diamond cubic Si, Cd interstitial defect (Cd_{i}), charge +1, spin 1/2, about Td symmetry, nucleus: Cd with 10 Si at 2.53 to 2.80 Å, part of the defect and with the most spin by r2SCAN on HSE06 geometries (remark: this charge is never the stable one; probably depends on the cell's size; the isotropic part lacks core polarization) -> isotropic hyperfine parameter a(¹¹¹Cd) -3333 MHz, b(¹¹¹Cd) [A∥ = a + 2b] 0.00 MHz
aqueous-phase oxidation by H2O2 of the Si-H bond in silicon modeled as a Si(SiH3)2(OH)-H cluster, multistep oxidation in 1 M etchant with 3 extra explicit solvent waters by r2SCAN-D4/SMD//B3LYP-D4 (remark: this method missed its lab check) -> Gibbs energy change ΔG for forming the prereaction complex from the separated reactants at 25 °C 17.5 kJ/mol, free energy of activation from the separated reactants to the first transition state at 25 °C (Si–O bond formation with 3 hydrogen transfers) 64.4 kJ/mol, ΔG of the adduct intermediate with respect to the separate reactants at 25 °C 35.2 kJ/mol, Gibbs energy of the second transition state relative to the separated reactants (H-O forms, Si-H breaks, O-O breaks and 2 H transfers, 25 °C) 72.4 kJ/mol, product-complex free energy at 25 °C, referenced to the free reactants -420.4 kJ/mol
polar orthorhombic (Pca21) Hf0.5Zr0.5O2 with Si on 6.25% of the cation sites, (001) film at -3% biaxial strain, one quasi-random Hf15Zr15Si2O64 cell, uniform polarization reversal through the tetragonal structure by HSE06 on r2SCAN+rVV10 geometries (remark: not checked against measurements) -> energy barrier to polarisation reversal, ΔE_b 80.6 meV per formula unit
rearranged form of bare C54-TiSi2(001), after adsorbing 23.0 H per nm², reaction H(g) → H(surface), in-plane supercell area: 1.57 nm2 by r2SCAN+rVV10 (remark: not checked against measurements; a rebuilt layer, which a real surface needn't reach) -> average ΔE of reaction over the coverage range from zero to the present coverage -2.48 eV
amorphous SiO2 with an areal fluorine density of 4.1 atoms/nm², etch step (*O)2SiF2 + CF3(g) → (*O)SiF2(CF3) + *O• (CF3• breaking the Si-O back bond, from the Si side), site with one Si initially coordinated to two F (1.56, 1.58 Å) and two O (1.60, 1.61 Å), cleavage of its 1.61 Å bond, 1.45 nm² surface cell by r2SCAN+rVV10 (remark: one patch of a glass that a learned potential made; one site of one small amorphous model; the surface is metastable, as it has a lower form) -> Si-C distance at the transition state (a bond that the reaction forms) 1.94 Å, scissile Si–O bond length in the transition structure 2.15 angstrom
Ru_Si defect 1.9 Å beneath the Co/Si-terminated (110) surface of CoSi2 by rev-vdW-DF2 -> perpendicular height of ruthenium measured from the outermost atoms of the clean surface -1.80 angstrom, deviation of the ruthenium atom from the regular lattice position 0.07 angstrom, shortest Ru–Co distance 2.33 angstrom, shortest Ru–Si distance 2.61 angstrom, Bader charge on Ru -0.14 e, largest host-lattice atomic displacement u_max 0.10 angstrom
fluorinated m-ZrO2(-111) with 18.0 F/nm², reaction Zr* + 4 F* + 3 HBr(g) → Zr vacancy + ZrFBr3(g) + 3 HF(g) at a top Zr atom (originally bonded to already come out onto the surface, 6.4 Å from its site, and has 6 F), 1.33 nm² supercell with the surface rebuilt by ωB97M-V//r2SCAN+rVV10 (remark: r2SCAN+rVV10 missed its lab check on which materials etch; the surface has many rebuilt forms, and lower ones may exist; the surface is metastable, as it has a lower form) -> overall reaction energy per removed atom 3.18 eV
adsorbed B2H6 on bare amorphous InGaZnO4, adsorbed as the whole molecule, 0.86 per square nanometre by r2SCAN+rVV10 (remark: one small patch, and a learned potential made the glass; at best metastable, as a reacted form is lower in r2SCAN+rVV10) -> energy cost of deforming the surface to its adsorbed geometry 0.09 eV, deformation energy of the adsorbate 0.08 eV, interaction energy between the distorted adsorbate and distorted surface -0.94 eV, nonlocal dispersion contribution to the adsorption energy -0.20 eV
hydroxylated m-HfO2(-111) with terminal and bridging OH coverages of 2.3 and 2.3 nm⁻², surface Hf atom (bonded to 6 O, and to O of the adsorbate; 1.6 Å below the adsorbate-free surface's top heavy atom; one of 2 alike) beside the adsorbed product of the step O-H* + Si(nPr)(OMe)3 → O-Si(nPr)(OMe)2* + MeOH, adsorbed at a surface density of 0.76 × 10¹⁴ per cm² by HSE06 ΔSCF on r2SCAN+rVV10 geometries (remark: its lab check passed, but had no case like this; the product may have lower forms; less sure for a transition metal in a compound) -> Hf 4f7/2 CLS relative to the substrate component 0.16 eV
amorphous GeS2, reaction S-S + HF → S-F + H-S of one molecule with one S-S bond, at one 2.05 Å bond picked for a low transition state and as typical, with the attacked S bonded to 1 S and 1 Ge, and the leaving S to 1 S and 1 Ge at an angle of 100° to the bond, with the molecule beside it, before it reacts by r2SCAN+rVV10 (remark: a learned potential made the glass) -> r(S_attacked···S_leaving) 2.05 angstrom, distance between the attacked S and the F of the molecule 3.37 angstrom, internuclear distance r from the transferred H to the F of the attacking molecule 0.95 angstrom, interatomic distance between the departing S and the migrating H 3.06 angstrom
hydroxylated monoclinic ZrO2(-111), with 4.5 bridging OH per nm², MoO2Cl2 adsorbed on a full inhibitor layer of butylphosphonic acid (bound by BuPO3H2 + OH* → PC4H10O3* + H2O; 4.5 per nm²), less one molecule per cell,, 1.33 nm² cell by r2SCAN+rVV10 (remark: the reference layer relaxed to a lower form) -> shortest Mo–O distance between the molecule and the surface (Mo in the molecule, O in the surface) 1.97 angstrom, shortest O–Zr distance between the molecule and the surface (O in the molecule, Zr in the surface) 2.36 angstrom, height of the precursor's Mo relative to the undisturbed layer's topmost non-H atom -5.4 angstrom, Bader net charge of the adsorbate -0.29 e
GaAs (F-43m) with C on 3.7% of the As sites (8.1×10²⁰ cm⁻³), periodic array of neutral dopants, at the undoped r2SCAN lattice, no spin-orbit coupling by r²SCAN (remark: the same calculation in HSE06 missed its lab check) -> Burstein–Moss shift of the undoped host at the same hole concentration in the rigid-band approximation 0.471 eV, Drude effective mass for an equal density of holes in the rigid bands of the undoped host 0.413 m_0, unscreened plasma frequency ħω_p (rigid-band model of the undoped host, same hole density) 1.65 eV
reaction WO2Cl2* + SiI3* → WO2Cl* + SiClI3* on the Si-terminated tetragonal WSi2(112) surface by harmonic transition-state theory on RPBE//rev-vdW-DF2 (remark: an adsorbate has partly split; only an estimate, as no saddle converged; further bonds break past the saddle) -> log10 of the reverse rate constant in s⁻¹ at 300 °C, per site at unit coverages 1.4
single N-for-O substitution in an amorphous oxide with cation composition In:Ga:Zn = 3:2:1, on O site, pre-defect bond distances 1.97 Å to Ga and 2.12/2.19/2.22 Å to In by DD-PBE0 (remark: a learned potential made the glass; not checked against measurements, and a related check on crystals missed; one site in one model) -> reaction energy E_r for occupying the vacant O site from ½N2 (charge state going from 0 to -1, electron chemical potential at the CBM, negative if downhill) 0.01 eV, reaction energy E_r for occupying the vacant O site from ½N2 (charge state going from +2 to -1, electron chemical potential at the CBM, negative if downhill) -0.53 eV
alpha-Al2O3, vacant Al site (Va_{Al}), charge -1, spin 1, about C1 symmetry, nucleus: Al with 6 O at 1.82 to 1.97 Å, 1.93 Å from the atom with the most spin by HSE (remark: the isotropic part lacks core polarization) -> aluminum-27 A-tensor principal value closest to zero -10.1 MHz, intermediate-magnitude principal value of the ²⁷Al hyperfine tensor -12.1 MHz, principal ²⁷Al hyperfine coupling of largest magnitude -12.1 MHz
amorphous In-Ga-Zn-O (In:Ga:Zn = 5:1:3), Zn atom (bonded to 4 O; 3.45 Å from the defect) at interstitial H (charge -1; as H on metal; nearest metals Zn at 1.7 Å, In at 1.7 Å, Zn at 2.5 Å, In at 3.1 Å and In at 3.3 Å) by HSE06 on r2SCAN geometries (remark: such values missed their lab check; a learned potential made the glass; usually not the lowest form at this charge; the sign means little, as η is near 1) -> C_Q(⁶⁷Zn) -10.7 MHz